Computed values

* ordered AlIn0.5Ga0.5O3 (R3): GLLB-SC electron effective mass 0.36 m_0
* ordered GeS0.5Te0.5 (Cm), +2.4% uniaxial strain along [100]: PBE electron effective mass 0.19 m_0
* In4AlGaSe3S3 (Cm), at 1.5 GPa: PBE+D3(BJ) electron effective mass 0.30 m_0
* ordered GaTe0.75Se0.25 (P3m1), +3% uniaxial strain along [0001], other dimensions held: PBE+D3(BJ) (remark: doubtful) electron effective mass 0.11 m_0
* ordered Sc0.25In0.25Ga0.5N (Pm): PBEsol electron effective mass 0.19 m_0
* A-type lanthana: PBE (remark: doubtful) electron effective mass 1.50 m_0
* YNbO4 (Cmmm): PBE electron effective mass 0.90 m_0
* HfSn3O8 (Cmmm): GLLB-SC electron effective mass 0.33 m_0